Computed values

[r²SCAN+rVV10] Fe1 P1 Ta1 in Pnma: magnetic moment per atom = 0.00 μ_B/atom